| formula | symmetry | theory | result |
|---|---|---|---|
| V3SiC2 | P63/mmc | r2SCAN | interband contribution to ε_2 at 3 eV 16; interband contribution to ε_2 at 5 eV 14 |
| Na6PbBr8 | Fm-3m | r2SCAN+rVV10 | linear pressure coefficient of E_g -52.9 meV/GPa; calculated bandgap volume deformation potential α_V 1.06 eV; calculated derivative of the smallest direct gap with respect to ln V 0.46 eV; bulk modulus B 20.1 GPa |